DFT results

Formula  Symmetry  System  Theory  Remark  Result
Sr2Ga2O5  Immm  -  DFT (LDA)  doubtful  hole effective mass (harmonic mean over directions) 1.845 mₑ
Hg2MgSTe2  I-4m2  -  PET-MAD-S 1.6 (machine-learned potential)  -  min. optical phonon freq. at Γ (imag. as negative) 20.09 1/cm
cadmium mercury zinc telluride (CdHgZn6Te8)  Cm  +3% strain along the [010] axis, no transverse cell relaxation  DFT-PBEsol  -  average electron effective mass 0.06 mₑ
Sr2AgO2I  R-3m  -  DD-r2SCANH  -  calculated band gap 4.7 eV
Nb6NiAg  Pm-3  -  DFT-r2SCAN  -  compression modulus 181 GPa
strontium palladium zinc silicide (Sr2Pd4ZnSi3)  P-4m2  -  DFT-r2SCAN  -  near-Fermi-level density of states (DOS, window half-width ≈ 0.2 eV) 0.480 states/eV per atom
CdSn2Se2Te  I4/mmm  -  DFT-PBEsol  -  E_f -0.4 eV per atom
Mg2Pb3S3Se2  R-3m  -  PET-OMat-S (machine-learned potential)  -  Voigt–Reuss–Hill shear modulus 30.41 GPa; Hill Young's modulus E_H 77.12 GPa; single-crystal elastic constant C11 87.19 GPa; single-crystal elastic constant C12 36.14 GPa; single-crystal elastic constant C13 38.29 GPa; single-crystal elastic constant C33 99.95 GPa
Hf4Pt4Zn3Cd intermetallic  P-1  -  DFT-PBEsol  -  near-Fermi-level density of states (DOS, window half-width ≈ 0.4 eV) 0.421 states/eV per atom
Ba2Au2Te2Se  C2/m  -  DFT-PBEsol  -  average electron effective mass 0.24 mₑ
Ti3Sn intermetallic  Pm-3m  -  DFT-PBEsol  -  atomic volume 17 Å3/atom
Cu2ZnGeS3Te  P1  P1 ordered phase, 42% dissimilar pairs  PET-OMat-S (machine-learned potential)  -  S-wave velocity of the polycrystalline material 2.456 km/s; θ_D from elastic constants 295.7 K